formula; symmetry; system; method; computed Eg (direct) [eV]; experiment
rutile O2Ti; -; -1.5% biaxial strain in the (110) plane; LDA; 1.841; unstrained O2Ti (rutile, P42/mnm): smallest direct gap = 3.2 eV
hexagonal AlB7N8; P-6m2, No. 187; at 3 GPa; HSE06@PBE; 3.774; -